DFT results

[r2SCAN+D3(BJ)] AlAg₄Mg₃ in R3̄m, no. 166, neutral Mg-on-Al antisite (Mg_Al), 32-atom cell: density of states within about 0.4 eV of the Fermi level = 0.258 states/eV per atom
[PBEsol] L12 Ni₃Pt in Pm3̄m, no. 221, substitutional Hf impurity at the Ni site (Hf_Ni), 1 in 24: density of states within about 0.4 eV of the Fermi level = 1.496 states/eV per atom, spin polarisation near the Fermi level = -45.11 %, net spin moment of the cell = 15.47 μB, largest spin moment on one atom = 0.698 μB